{"formula": "hydroxylated wurtzite ZnO(0001), with 5.6 bridging OH per nm²", "case": "surface Zn atom (bonded to 3 O, and to O of the adsorbate; 1.4 Å below the adsorbate-free surface's top heavy atom) beside the adsorbed product of the step OH* + CF3COOH → O2CCF3* + H2O, coverage 0.92 per nm²", "xc": "HSE06 ΔSCF on r2SCAN+rVV10 geometries", "remark": "its lab check passed, but had no case like this; the slab has an unscreened polarization field; the slab's own field lowers the top's lines by roughly 0.2 eV against the substrate's; the product may have lower forms", "Zn 2p3/2 binding energy shift relative to the substrate peak [eV]": 0.22}
{"formula": "an isolated pair of neutral Al and Ag atoms", "case": "lowest electronic state found, relative to the separate atoms", "xc": "scalar-relativistic Hartree-Fock", "remark": "not checked against measurements", "interaction energy ΔE_int at 0.5 Å [eV]": 1161.3, "interaction energy ΔE_int at 0.6 Å [eV]": 663.7, "interaction energy ΔE_int at 0.7 Å [eV]": 405.6, "interaction energy ΔE_int at 0.8 Å [eV]": 258.4, "interaction energy ΔE_int at 0.9 Å [eV]": 164.2, "interaction energy ΔE_int at 1 Å [eV]": 103.5}
{"formula": "free pair of neutral vanadium and thallium atoms", "case": "lowest electronic state found, relative to the separate atoms", "xc": "scalar-relativistic LDA", "remark": "not checked against measurements", "interaction energy ΔE_int at 0.3 Å [eV]": 10334.1, "interaction energy ΔE_int at 0.35 Å [eV]": 6894.2, "interaction energy ΔE_int at 0.4 Å [eV]": 4708.4, "interaction energy ΔE_int at 0.45 Å [eV]": 3320.4, "interaction energy ΔE_int at 0.5 Å [eV]": 2411.3, "interaction energy ΔE_int at 0.6 Å [eV]": 1333.4}
{"formula": "shorted metal-ferroelectric-metal structure of Pca2_1 ZrO2(111) with Mo-terminated MoN(0001) as top and bottom electrodes", "case": "6 cation planes thick, NiAs-type MoN strained to fit the film, abrupt single-domain model, polarization counted from cubic fluorite, at the interface that the polarization points toward", "xc": "r2SCAN+rVV10", "remark": "not checked against measurements; the film became distorted at an interface", "density of atomic contacts across the interface between film-side O and electrode-side Mo [per nm²]": 17.5, "minimum O(film)–Mo(electrode) interatomic distance d_min [Å]": 2.15, "⟨d⟩ of O(film)–Mo(electrode) contacts [Å]": 2.27, "density of atomic contacts across the interface between film-side Zr and electrode-side Mo [per nm²]": 37.2, "minimum Zr(film)–Mo(electrode) interatomic distance d_min [Å]": 2.79, "⟨d⟩ of Zr(film)–Mo(electrode) contacts [Å]": 3.37}
{"formula": "the reactant complex of the gas-phase ligand exchange NbI5 + AlH3 → NbHI4 + AlH2I", "case": "singlet", "xc": "PW6B95-D3(BJ)//ωB97X-D3(BJ)", "remark": "not checked against measurements", "ΔH_298 with respect to the isolated reactants [kJ mol⁻¹]": -48.5}
{"formula": "the second transition state in the aqueous cleavage of the In-O bond of In(OH)2(H2O)-OZn(OH)(H2O)2 (a cluster model of an oxide of In, Ga, Zn or Sn, such as IGZO or ITO) by F⁻", "case": "3 further explicit waters, etchant at 1 mol/L, a path on which the metal first binds the new group; at this point: In-O breaks", "xc": "ωB97M-V/SMD//B3LYP-D4", "WBI(In–O_leaving)": 0.08, "central In atomic charge (IAO) [e]": 1.61, "IAO charge q(O) of the leaving atom [e]": -1.06}
{"formula": "beta-Si3N4", "sg": "P63/m", "case": "Ti on Si's site next to a vacancy of N, charge 0, spin 1/2, on the N site with 3 Si at a mean 1.73 Å, about Cs symmetry, nucleus: Si with 4 N at 1.71 to 1.74 Å, 3.17 Å from the atom with the most spin, mean of 2 alike", "xc": "PBEsol on HSE06 geometries", "Voronoi spin population of the atom [electrons]": 0.002}
{"formula": "HfZrO4", "sg": "Pc", "case": "point defect Cu_Hf, polar orthorhombic phase, Hf and Zr in alternate (001) planes, charge +1, spin 2, about C1 symmetry, nucleus: Cu with 6 O at 1.94 to 2.22 Å, part of the defect and with the most spin", "xc": "r2SCAN on HSE06 geometries", "remark": "transition-metal guests' couplings missed their lab check; this charge is never the stable one; a lower, rearranged state exists; much of the isotropic part may be the PAW potential's error; the orbital term is left out, and may be large", "⁶³Cu isotropic hyperfine constant [MHz]": -144}
{"formula": "the gas-phase reaction Se(NEtMe)2 + H2O → Se(NEtMe)(OH) + HNEtMe", "xc": "transition-state theory on CCSD(T)//PBE0-D3(BJ)", "remark": "not checked against measurements; the barrier from the reactants' complex may be much higher", "log10 of the effective first-order rate constant in s⁻¹ for 100 Pa of coreactant at 200 °C": -12.1, "log10 of the effective first-order rate constant in s⁻¹ for 100 Pa of coreactant at 300 °C": -9.6, "log10 of the effective first-order rate constant in s⁻¹ for 100 Pa of coreactant at 400 °C": -7.9}
{"formula": "α-quartz SiO2", "sg": "P3_221", "case": "Sn_Si-H_i, charge -1, C1 symmetry, local vibrational mode: the 2nd highest of 2, a bend or wag of H across its bond to O, in a phonon gap", "xc": "r²SCAN", "remark": "its lab check passed, but had no case like this; less sure, as it changed much in a smaller cell", "ω_harm [1/cm]": 991, "¹⁸O-labelled mode wavenumber in the harmonic approximation (label replacing one ¹⁶O at 0.99 Å from the H of the defect) [1/cm]": 974}
{"formula": "WHBr on W(110)", "xc": "rev-vdW-DF2", "remark": "this method missed its lab check", "ΔE_form with W(s) and HBr(g) as reference states [eV]": -1.66}
{"formula": "Ag (fcc) Sigma 21 (4-21)/[11-2] symmetric tilt grain boundary", "xc": "r²SCAN", "remark": "not checked against measurements", "work of separation W_sep to relaxed, clean crystal surfaces [J m-2]": 1.69, "ideal work of cleavage of the bulk crystal on the GB planes [J m-2]": 2.19}
{"formula": "amorphous In-Ga-Zn-O (In:Ga:Zn = 1:1:2)", "case": "O atom (bonded to 2 In and 2 Zn; to 2 In and 1 Zn without the defect; 3.27 Å from the defect) at an O vacancy (charge +2; the missing O was bonded to 1 In, 1 Ga and 2 Zn; nearest metals Zn at 2.4 Å, In at 2.4 Å, Zn at 2.6 Å, Ga at 2.8 Å and Ga at 3.6 Å)", "xc": "r²SCAN", "remark": "such values missed their lab check; a learned potential made the glass; includes a lasting rearrangement of the glass", "¹⁷O quadrupole coupling constant (C_Q) [MHz]": 3.68, "quadrupole asymmetry parameter η": 0.46}
{"formula": "amorphous MoO3 with 4.1 OH per nm² (a model of molybdenum's native oxide)", "case": "tetrakis(dimethylamido)hafnium adsorbed on a full inhibitor layer of acetic acid (bound by AcOH + OH* → C2H3O2* + H2O; 4.1 per nm²), 1.46 nm² cell, gas at 10 Pa", "xc": "transition-state theory on rev-vdW-DF2//r2SCAN+rVV10", "remark": "not checked against measurements; a structure isn't fully relaxed; includes a rearrangement of the surface; one patch of a glass that a learned potential made; the reference layer relaxed to a lower form; with estimated vibrations", "log10 of the equilibrium fractional coverage by the intact molecule at 250 °C, ignoring reactions": -6.7}
{"formula": "adsorbate-free Ge(001)-(2×1)", "case": "reaction SiH3CH3(g) → SiH2CH3* + H* (dissociative adsorption) at neighbouring atoms of two dimers in one row (bare Ge and bare Ge), 2.56 nm² cell", "xc": "RPBE//r2SCAN+rVV10", "remark": "not checked against measurements", "binding energy before reaction (negative if bound) [eV]": 0.09, "energy of reaction, from isolated reactants to product [eV]": -0.58}
{"formula": "first transition state in the aqueous oxidation of the Ge-Si bond of GeH(SiH3)(OH)-SiH3 (a cluster model of SiGe) by peracetic acid", "case": "3 further explicit waters, etchant at 1 mol/L, multistep oxidation; at this point: Si-O forms", "xc": "B3LYP-D4/C-PCM", "Ge–Si distance to the leaving group [Å]": 2.400, "unsigned wavenumber of the imaginary mode [1/cm]": 40}
{"formula": "*BHCl → *BCl + *H over Ni(111)", "xc": "harmonic transition-state theory on r2SCAN+rVV10//rev-vdW-DF2", "remark": "the same calculation in rev-vdW-DF2 missed its lab check on barriers", "lg(k_rev/s⁻¹) at 300 °C, site-normalised, unit coverages": 10.0}
{"formula": "gas-phase dissociation AlMeCl2 → AlCl2 + CH3", "xc": "PBE0-D3(BJ)//ωB97X-D3(BJ)", "remark": "not checked against measurements", "0 K bond dissociation energy [eV]": 3.43}
{"formula": "SiCO glass without hydrogen (carbon content 9 at.%, represented by Si42C10O64)", "case": "reaction Si-C + NH3 → Si-NH2 + H-C of one molecule with one Si-C bond, mean over 3 typical bonds", "xc": "r2SCAN on r2SCAN+rVV10 geometries", "remark": "barely checked against measurements; the glass is a bond-switching model; probably about 0.2 eV too low, to judge by coupled cluster on molecules; includes the molecule's move from another atom, where it may react more easily", "reaction barrier measured from the molecule's most stable state beside the bond [eV]": 2.60}
{"formula": "solid Mo(C5H4tBu)2Br2", "case": "molecular crystal, space group P21212, 2 formula units per primitive cell", "xc": "r2SCAN-D4//rev-vdW-DF2", "remark": "the same calculation in rev-vdW-DF2 missed its lab check on differences between like compounds; melting and decomposition are ignored; this method overstates metal-organics' vapor pressures, on average over tenfold", "base-10 logarithm of the vapor pressure in Pa at 25 °C": -7.0, "base-10 logarithm of the vapor pressure in Pa at 225 °C": 2.4, "base-10 logarithm of the vapor pressure in Pa at 275 °C": 3.6, "base-10 logarithm of the vapor pressure in Pa at 325 °C": 4.7, "temperature giving 1 Torr saturation vapor pressure over the solid [K]": 490}
{"formula": "Bi-doped puckered SnSe monolayer, Bi on the Se sublattice, free-standing", "xc": "HSE", "remark": "a lower bound, as the guest's own compounds aren't counted; not checked against measurements", "defect formation energy in the neutral charge state, Sn-rich limit, elemental solid Bi reference [eV]": 1.16, "defect formation energy in the neutral charge state, Se-rich limit, elemental solid Bi reference [eV]": 1.95}
{"formula": "free pair of neutral lanthanum and hafnium atoms", "case": "lowest electronic state found, spin-unrestricted", "xc": "scalar-relativistic r2SCAN", "N_α − N_β at R = 1.1 Å": 1, "N_α − N_β at R = 1.2 Å": 3, "N_α − N_β at R = 1.3 Å": 3, "N_α − N_β at R = 1.4 Å": 3, "N_α − N_β at R = 1.5 Å": 3, "N_α − N_β at R = 1.6 Å": 3}
{"formula": "gas-phase dissociation Zn(NHtBu) → Zn + NHtBu", "xc": "PBE0-D3(BJ)//ωB97X-D3(BJ)", "remark": "not checked against measurements", "0 K bond dissociation energy [eV]": 0.77}
{"formula": "vacuum-separated ZrO2 (-111) slab containing 5 cation layers and constructed from the monoclinic structure (space group P21/c)", "case": "with 3 H2O taken up on each face per 44 Å² cell", "xc": "one-shot HSE06 on r2SCAN+rVV10 orbitals and geometries", "remark": "this method missed its lab check; sensitive to the arrangement of H; the k-mesh can miss a band edge", "ionisation energy from the bulk band edge (mean of both faces) [eV]": 6.95}
{"formula": "single platinum atom on the (0001) face of titanium", "xc": "GGA-PBEsol", "remark": "the program warned about an electronic state", "d(ad–Ti), shortest, most stable site [Å]": 2.44, "Δz from the clean surface's topmost atom, at the most stable binding site [Å]": 1.72, "Hirshfeld spin moment (absolute value) of the adsorbed atom at its global-minimum adsorption site [μB]": 0.00}
{"formula": "clean Ir(111)", "case": "Ga atom (in C2H6Ga; bonded to 2 C, and to 3 Ir of the surface) of the adsorbed product of the step GaMe3 → GaMe2* + Me*, coverage 0.98 per nm²", "xc": "PBEsol ΔSCF on r2SCAN+rVV10 geometries", "remark": "its lab check passed, but had no case like this; its calibration, in a metal, may not carry over; the product may have lower forms", "Ga 2p3/2 binding energy (referenced to the Fermi level, calibrated to one measured line) [eV]": 1115.89}
{"formula": "anatase-phase TiO2 in which 1 B and 1 Ta replace Ti atoms in a cell of 8 formula units", "case": "lowest arrangement found, stress-free, space group P1, the ideal anatase cell's axes a ≤ b", "xc": "GGA-PBEsol", "remark": "the same calculation in PBEsol on the r2SCAN+rVV10 structure missed its lab check", "ion-clamped dielectric constant in the a direction": 5.79, "high-frequency relative permittivity ε_∞ in the b direction": 6.15, "ε_∞ along c": 5.59}
{"formula": "single ruthenium atom on the (0001) face of magnesium", "xc": "transition-state theory on r2SCAN+rVV10", "remark": "this method missed its lab check on barriers; the adatom is metastable, as it's lower once it enters or rearranges the surface; a lower route may have been missed; functionals disagree on its spin; the prefactor is assumed, and may be tenfold off", "exchange rate per path with a surface atom at 25 °C [s⁻¹]": 3.1e+09, "exchange rate per path with a surface atom at 100 °C [s⁻¹]": 1.2e+10, "exchange rate per path with a surface atom at 250 °C [s⁻¹]": 5.5e+10}
{"formula": "reaction GeF3(NH2)(g) + e⁻ → GeF3(g) + NH2⁺(g) + 2e⁻", "xc": "B2GP-PLYP-D3(BJ)//ωB97X-D3(BJ)", "remark": "not checked against measurements", "thermochemical threshold E_th(0 K) [eV]": 14.95}
{"formula": "gaseous MoEtCl", "case": "name: chloro(ethyl)molybdenum", "xc": "binary-encounter-Bethe (BEB) theory on Hartree-Fock orbitals with an ωB97M-V threshold", "remark": "not checked against measurements; Hartree-Fock's electronic state may differ from DFT's", "peak electron-impact TICS [Å²]": 14.1, "electron energy at which the ionization cross section peaks [eV]": 70}
{"formula": "bare RuAl (110) substrate", "case": "Cl atom (bonded to S, and to Ru of the surface) of intact adsorbed SOCl2, coverage 1.00 per nm²", "xc": "r2SCAN on r2SCAN+rVV10 geometries", "remark": "partly dissociated, with a bond stretched by over 18%; at best metastable, as a reacted form is lower", "ground-state Bader charge of Cl [e]": -0.41, "Bader charge on Cl in the core-hole state, including the charge of the hole [e]": 0.02, "ΔN_Bader of the adsorbate (core-hole state minus ground state, overestimates charge transfer)": 0.66}
{"formula": "fluorosilicate glass (SiOF) with 7% F (modelled as Si36F8O68)", "case": "reaction Si-O + HCl → Si-Cl + H-O of one molecule with one Si-O bond, at one 1.62 Å bond picked as typical, with the attacked Si bonded to 4 O, and the leaving O to 2 Si at an angle of 142° to the bond", "xc": "r2SCAN on r2SCAN+rVV10 geometries", "remark": "not checked against measurements; the glass is a bond-switching model", "relative energy ΔE of the reactant complex (free gas + empty glass = 0) [eV]": -0.22}